Calculated properties

trigonal HfMo₂C₂Si in P3m1, #156 was studied in MACE-MPA-0 (machine-learned potential), where its formation energy from the elements equals -0.27 eV/atom.
tetragonal BaPdCdGa₂ in P4/nmm, #129 was studied in PBEsol, where its formation energy from the elements equals -0.53 eV/atom.